Computed values

formula	symmetry	system	theory	remark	result
fully strained Al0.25Ga0.75N epilayer on GaN(0001)	-	Ga atom (bonded to 3 N at 1.94 Å; 2.0 Å from the defect's centre; 6.1 Å into the Al0.25Ga0.75N from the interface at the N face (000-1) of GaN) at an N vacancy (charge +1; 6.1 Å into the Al0.25Ga0.75N from the interface at the Ga face (0001) of GaN) in a stack	r2SCAN ΔSCF on HSE06 geometries	atoms' shifts narrowly missed their lab check; one small model of the interface; the alloy is an ordered stand-in; includes this model's interface dipole	Ga 2p core-level shift relative to the mean binding energy inside defect-free GaN 0.60 eV
bare (10-10)-oriented β-Si3N4 surface	-	C atom (bonded to 2 H, C and O) of intact adsorbed EtOH, adsorbed at a surface density of 0.76 × 10¹⁴ per cm²	HSE06 ΔSCF on r2SCAN+rVV10 geometries	not checked against measurements; a bond of the surface opens; less sure, as electrons probably drifted into a level that the hole pulls down	core-level C 1s binding-energy shift relative to C bonded to 2 H, O and C in gaseous EtOH 1.72 eV
4H-SiC	-	hydrogen at an interstitial site neighboring a carbon vacancy defect, at the k site of C, total magnetic moment 0 μ_B for q = +1 and 1 μ_B for q = 0	DD-r2SCAN	such values missed their lab check	reorganization energy in charge state +1, from the optimized geometry of charge state 0 0.46 eV; mean number of phonons emitted (Huang–Rhys factor) on relaxing in charge state +1 from the charge 0 geometry 8.2; accepting-mode phonon energy ħΩ for charge state +1, along the +1/0 configuration coordinate 49 meV; reorganization energy in charge state 0, from the optimized geometry of charge state +1 0.44 eV; mean number of phonons emitted (Huang–Rhys factor) on relaxing in charge state 0 from the charge +1 geometry 7.8; accepting-mode phonon energy ħΩ for charge state 0, along the +1/0 configuration coordinate 50 meV
AlAs	-	germanium dopant on an arsenic site, charge state +1, 2 unpaired electrons	r2SCAN	rough, as its electronic state depends on the k-points; sensitive to a small gap between the defect's levels	on-site force constant of Ge along the softest direction 5.5 eV/Å²; on-site force constant of Ge along the intermediate principal axis 5.5 eV/Å²; Ge self-force constant along the stiffest principal axis 10.8 eV/Å²
amorphous Ga-Zn-O with Ga:Zn = 1:5	-	O atom (neighbours Ga at 1.80 Å (which has 4 O), Ga at 1.82 Å (4 O), Zn at 1.96 Å (4 O)), quenched structure 1, no defects, broadening of 1 eV, energy axis shifted so the ZnO peak matches experiment	LAK with a full core hole on r2SCAN geometries	such values missed their lab check; a learned potential made the glass	leading-edge position of the O K-edge XAS at σ_abs = 0.25 Mb 532.76 eV; centre of gravity of the oxygen K-edge X-ray absorption spectrum over 528–548 eV 538.72 eV; 1st peak energy in O K-XANES (of 2 peaks) 537.5 eV; absorption peak position E_peak at the O K edge (peak 2 of 2) 544.5 eV
clean (100) facet of the cubic polymorph of TaN (distorted structure)	-	surface Ta atom (bonded to 5 N, and to Cl of the adsorbate; 0.6 Å below the adsorbate-free surface's top heavy atom) beside the adsorbed product of the step MoO2Cl2 → MoO2Cl* + Cl*, adsorbed at a surface density of 0.65 × 10¹⁴ per cm²	PBEsol ΔSCF on r2SCAN+rVV10 geometries	its lab check passed, but had no case like this; the thin slab distorts; the surface is metastable, as it has a lower form; the program warned about the relaxation's electronic state; the slab is probably too thin, so it may be 0.4 eV off; its calibration, in a metal, may not carry over; the product may have lower forms	Ta 4f7/2 core-level binding energy (CLBE, Fermi-level reference, aligned to one measured peak) 23.96 eV
Ge(110) surface with each topmost Ge atom bonded to one H atom	-	etch step (*Ge)(*GeH)2GeH + H2(g) → (*GeH)2GeH2 + *GeH (H2 breaking the Ge-Ge back bond), 1.36 nm² slab model	rev-vdW-DF2//r2SCAN+rVV10	r2SCAN+rVV10 missed its lab check on barriers	intrinsic activation barrier (referenced to the adsorbed reactants) 2.30 eV; barrier height relative to the separated reactants 2.27 eV; back-reaction barrier 1.66 eV
acac loss from adsorbed Ru(acac)2(CO)2, giving Ru(acac)(CO)2* and acac*, over Ru(10-15) at a precoverage of 5.9 Si atoms per nm²	-	1.69 nm² cell, acac: acetylacetonate	harmonic transition-state theory on rev-vdW-DF2	this method missed its lab check on clean surfaces' barriers; DFT didn't follow the whole path; may be too fast, as any rise to the separated fragments isn't counted	log10 kf(200 °C) in s⁻¹ 5.3; log10 kf(300 °C) in s⁻¹ 6.7; log10 kf(400 °C) in s⁻¹ 7.7; log10 of the probability of reaction per surface impingement from the gas at 300 °C 0.0
added Zn atom in borophosphosilicate glass, 3 B + 2 P per 14 Si	-	defect charge 0, ensemble average over cells	DD-PBE0 on r2SCAN geometries	not checked against measurements; the glass is a bond-switching model	migration energy barrier to a distance of 10 Å, referenced to the lowest site 2.37 eV
hydroxylated m-HfO2(-111) slab with 2.3 singly coordinated and 2.3 bridge-bonded OH groups per nm² of surface	-	C atom (in C3NiO3; bonded to O and Ni, and to Hf of the surface) of the adsorbed product of the step Ni(CO)4 → Ni(CO)3* + CO, adsorbed at a surface density of 0.76 × 10¹⁴ per cm²	HSE06 ΔSCF on r2SCAN+rVV10 geometries	not checked against measurements; the product may have lower forms; less sure, as electrons probably drifted into a level that the hole pulls down	C 1s binding energy shift relative to C bonded to O and Ni in gas-phase Ni(CO)4 -1.66 eV
AlN	-	nitrogen interstitial, overall spin moment 1 μB when the defect charge is 0, 0 μB when it is -1	DD-r2SCAN	-	offset ΔQ of the potential energy curve minima for charge states 0 and -1 3.47 amu^½ Å; largest atom displacement on changing charge state, 0/-1 0.53 angstrom
alpha-Al2O3	R-3c	Ge on Al's site, net spin 0 μB at charge +1 and 1 μB at charge 0	DD-r2SCAN	one charge is never the lowest (negative U); such barriers missed their lab check, and real ones can be far lower	electron capture barrier from Marcus theory (initial charge state +1) 0.05 eV
all-amorphous Al2O3-on-In3GaZn2O8 stack	-	O atom (bonded to 3 Al at 1.73 to 2.07 Å; 4.2 Å into the amorphous Al2O3 from the interface) in a stack	PBEsol ΔSCF on HSE06 geometries	atoms' shifts narrowly missed their lab check; one small model of the interface	ΔEB(O 1s) referenced to the average line position inside the a-Al2O3 layer -0.51 eV; initial-state shift ΔEB of the O 1s level relative to its mean in the interior of the amorphous Al2O3 -0.36 eV; final-state part of the O 1s CLS (vs. a-Al2O3 interior mean) -0.15 eV
the reaction MoBr4* + Al* → MoBr3* + AlBr* on Mo(110) precovered with 14.3 Al per nm²	-	1.12 nm² cell	rev-vdW-DF2	this method missed its lab check on clean surfaces' barriers; it may split as it lands	barrier height from the separately adsorbed reactants 0.41 eV
AlSb	-	lithium at an interstitial site	HSE06	a lower state may be missing; this method missed its lab check	highest stable charge state 1 e; lowest charge state that is stable 0.00 e
dissociation of adsorbed Rh(CH2CHCH2)(CO)2 into adsorbed Rh(CH2CHCH)(CO)2 and adsorbed H on Si-terminated MnP-type RhSi(011) (axes b < a < c) precovered with 12.6 Si atoms/nm²	-	lateral cell area: 1.58 nm²	rev-vdW-DF2	this method missed its lab check on clean surfaces' barriers; an adsorbed state may be short-lived; the surface itself rearranges; the search may have missed a lower arrangement of the layer	barrier height from the adsorbed reactant to the transition state 1.23 eV
diamond (C)	-	molybdenum substitutional, charge +1, spin 1/2, about C2v symmetry, nucleus: C with 4 C at 1.52 to 1.55 Å, 3.97 Å from the atom with the most spin, mean of 4 alike	DD-PBE0 on HSE06 geometries	-	¹³C Fermi contact term a 1.62 MHz; b(¹³C) (where A∥ = a + 2b) 0.50 MHz; Voronoi spin population of the atom 0.002 electrons
α-SiO2(0001) (quartz) with 9.7 geminal Si–OH groups per nm²	-	S atom (bonded to O and Si of the surface) of reacted atomic S (turned into HOS (with OH from the slab, on Si)), adsorbed at a surface density of 0.70 × 10¹⁴ per cm²	r2SCAN ΔSCF on r2SCAN+rVV10 geometries	not checked against measurements; other products may be lower	S 2p3/2 binding energy shift relative to S bonded to 2 H in gas-phase H2S -0.66 eV; S 2p3/2 XPS shift due to initial-state effects, relative to S with 2 bonded H neighbors in H2S vapor 1.05 eV; screening term in ΔEB(S 2p3/2) relative to S bound to 2 H in H2S(g) -1.71 eV
Ni at the coincidence-lattice interface between Rh(111) and Si-terminated 3C-SiC(111)	-	lowest-energy site, one solute atom per 0.75 nm², 4:3 surface unit cell match, twist angle 30°, SiC strain 0.7% and 0.7%	r2SCAN	an idealized interface, with no sites tried inside the SiC	d_min(Ni-Rh) at the Ni solute 2.63 angstrom; Bader charge of the Ni solute 0.26 e; Hirshfeld magnetic moment of the Ni solute 0.86 μB; Ni solute Voronoi volume 13.3 Å^3
Zn2SnO4	P4122	Pt on Sn's site	HSE06	-	lowest charge state that is stable 0.00 e
galena (PbS)	-	silicon dopant on a lead site	HSE06	-	closest silicon–sulfur distance, charge state +2 2.13 angstrom; displacement of Si from the lattice site in charge state +2 0.81 angstrom
an α-In2Se3-type monolayer of Al2Se2Te (Se-Al-Te-Al-Se from the bottom)	-	uniform polarization reversal at fixed lattice, starting with the fourfold metal below and sixfold above, s is the path length over all atoms	r2SCAN+rVV10	not checked against measurements	vertical position of the middle anion relative to the mean of the two metal heights (positive up) at s = 2.19 Å 0.06 angstrom; vertical position of the middle anion relative to the mean of the two metal heights (positive up) at s = 2.51 Å 0.00 angstrom
Si(100)-2×1 with the dangling bond of every dimer atom saturated by one F	-	etch step (*Si)2(*SiF)SiF + F2(g) → (*Si)(*SiF)SiF2 + *SiF (F2 breaking the Si-Si back bond; doped with P; P in place of a subsurface Si, two bonds from the site), 1.18 nm² slab model	rev-vdW-DF2//r2SCAN+rVV10	not checked against measurements; a state is metallic, and so sensitive to the k-mesh; for very heavy doping, and the dopant's effect is uncertain by about 0.1 eV	energy change on forming the product from the separated reactants -6.75 eV
TiSi2	Cmcm, orthorhombic	S bound to the Ti vacancy	r2SCAN	not checked against measurements	log10 of the vacancy-to-host-atom ratio at which half of the sulfur is trapped at 100 °C -42.0; log10 of the vacancy-to-host-atom ratio at which half of the sulfur is trapped at 400 °C -23.4; log10 of the vacancy-to-host-atom ratio at which half of the sulfur is trapped at 800 °C -14.8
amorphous In-Ga-O with In:Ga = 1:5	-	O atom (bonded to 3 Ga; 2.78 Å from the defect) at an O vacancy (charge +2; the missing O was bonded to 3 Ga; nearest metals Ga at 1.8 Å, Ga at 2.3 Å, Ga at 2.4 Å, Ga at 2.5 Å and In at 3.5 Å)	LAK on r2SCAN geometries	such values missed their lab check; a learned potential made the glass	¹⁷O QCC (C_Q) 4.04 MHz
clean GaP(110)	-	reaction Sb(CH3)3(g) → Sb(CH3)2* + CH3* (dissociative adsorption; Sb(CH3)2 goes to the P atom and CH3 to the Ga atom) at two bonded surface atoms (bare Ga and bare P), 1.25 nm² cell	r2SCAN+rVV10	charges from the smooth valence density	atoms-in-molecules (Bader) charge on the reacting phosphorus in the activated complex -0.87 e; atoms-in-molecules (Bader) charge on the reacting gallium in the activated complex 0.95 e; atoms-in-molecules (Bader) charge on the reacting antimony in the activated complex 1.13 e; atoms-in-molecules (Bader) charge on the reacting carbon in the activated complex -0.41 e
the product complex of the gas-phase protolysis Nb(CH3O)5 + HCOOH → Nb(CH3O)4(HCOO) + CH3OH	-	singlet	ωB97X-D3(BJ)	-	length of the Nb–O bond that is cleaved in the reaction 2.28 angstrom; Nb-O Mayer bond order (bond broken by the reaction) 0.36; length of the H–O bond that is cleaved in the reaction 1.56 angstrom; H-O Mayer bond order (bond broken by the reaction) 0.21; Nb–O distance (bond formed in the reaction) 2.15 angstrom; Mayer bond order for the niobium–oxygen bond established in the course of the reaction 0.47
RuCl2(ads) → RuCl(ads) + Cl(ads) over Si-precovered (14.4 per nm²) Ru/Si-terminated RuSi(110) of the CsCl type	-	lateral cell area: 0.97 nm²	harmonic transition-state theory on RPBE//rev-vdW-DF2	the surface itself rearranges; an adsorbed state may be short-lived; the saddle has no imaginary mode on a rigid slab; a lower path, on which other bonds change too, may exist	log10 kf(200 °C) in s⁻¹ 6.6; log10 kf(300 °C) in s⁻¹ 7.6; log10 kf(400 °C) in s⁻¹ 8.4
HfO2 (amorphous) on WSe2 (monolayer)	-	Hf atom (bonded to 6 O at 2.01 to 2.18 Å; 2.2 Å from the defect's centre; 6.0 Å into the amorphous HfO2 from the interface) at an O vacancy (charge +2; 6.4 Å into the amorphous HfO2 from the interface) in a stack	HSE06 ΔSCF on HSE06+D3(BJ) geometries	atoms' shifts narrowly missed their lab check; one small model of the interface; includes a wider rearrangement of the stack; an unsure alignment; atoms move off their sites; the defect has rebonded away from its first site; the frozen core made Hf's shifts 21% too large in test molecules	ΔBE(Hf 4f) vs. the interior mean of defect-free amorphous HfO2 0.19 eV
SiH3(NMe2) adsorbed on fluorinated monoclinic ZrO2(001), with 7.5 bridging F per nm²	-	associative (non-dissociative) adsorption at 0.93 nm⁻²	r2SCAN+rVV10	-	shortest bond from adsorbate N to surface Zr 2.46 angstrom; maximum change in Si–N bond length upon adsorption 0.095 angstrom; maximum change in C–N bond length upon adsorption 0.038 angstrom; maximum change in Si–H bond length upon adsorption -0.011 angstrom
lone Sb ad-atom directly on TiC(100), with no layer in between	-	-	r2SCAN+rVV10	-	nearest-neighbor C distance at the saddle point of the minimum-barrier hop 2.16 angstrom; adatom z coordinate at the saddle point of the easiest hop, with the clean surface's topmost atom at z = 0 2.02 angstrom; q_Bader(TS), lowest-barrier hop 0.10 e; size of the adatom's Hirshfeld spin moment at the activated state of the easiest hop 0.00 μB
phosphosilicate glass with one P to eight Si (modelled as Si32P4O74)	-	reaction Si-O + H2S → Si-SH + H-O of one molecule with one Si-O bond, at one 1.62 Å bond picked as typical, with the attacked Si bonded to 4 O, and the leaving O to 2 Si at an angle of 141° to the bond	r2SCAN on r2SCAN+rVV10 geometries	barely checked against measurements; the glass is a bond-switching model; other bonds change too; probably about 0.2 eV too low, to judge by coupled cluster on molecules	TS energy (relative to the isolated molecule and bare glass) 2.73 eV; reaction barrier measured from the molecule's most stable state beside the bond 1.95 eV